GGA-PBEsol gives InGa$_2$AlAs$_4$ (space group #115) (-3.6% uniaxial deformation along [100], cell otherwise fixed) a hole mass (harmonic mean over directions) of 0.086 m_e, an energy relative to the unstrained cell of 12.69 meV/atom and a uniaxial stress, positive in tension of -4.844 GPa.
PET-OMAD-S (machine-learned potential) gives a sheet of MoSeTe a mean in-plane Young's modulus of the sheet of 94.95 N/m.
GGA-PBEsol gives Sr$_2$TiHfO$_6$ (space group #225) a density of 6.484 g/cm³, a mean distance to the nearest neighbour of 2.133 Å, a lattice constant a of 7.988 Å and a mean distance from the Hf site to its 6 nearest neighbours of 2.046 Å.
LDA predicts that MnCoNi$_2$ (space group #47) has a density of states within about 0.4 eV of the Fermi level of 1.454 states/eV per atom and a largest spin moment on one atom of 2.426 μB.
EAM (force field) gives CoPd (space group #187) ([0001] axis strained uniaxially by -1.5%) (remark: without LO-TO splitting) a top optical phonon of 273 cm⁻¹.
rev-vdW-DF2 predicts that W$_2$MoReTe$_8$ (space group #25) has a density of states within about 0.4 eV of the Fermi level of 0.233 states/eV per atom.
PBE+D3 predicts that InGa$_3$AlAs$_5$ (space group #5) (ordered, space group C2, 50% unlike pairs) has a hole mass (harmonic mean over directions) of 0.093 m_e.
vdW-DF-cx predicts that trigonal Se ((0001)-plane biaxial strain: +0.5%) has an energy relative to the unstrained cell of 0.133 meV/atom and a mean in-plane stress, positive in tension of 0.162 GPa.
GGA-PBEsol gives BiPb (space group #166) a volume of 33 Å³ per atom.
PET-OMat-S (machine-learned potential) predicts that AgIn (space group #123) ((100)-plane biaxial strain: -0.5%) has an energy relative to the unstrained cell of 0.039 meV/atom and a mean in-plane stress, positive in tension of -0.069 GPa.
GGA-PBEsol predicts that NiRu2 (space group P-3m1) has an energy of formation of 0.2 eV per atom.
GGA-PBEsol predicts that Sr$_2$ZrTiO$_6$ (space group #87) (remark: doubtful) has a lattice constant c of 8.085 Å and a mean distance from the Zr site to its 6 nearest neighbours of 2.078 Å.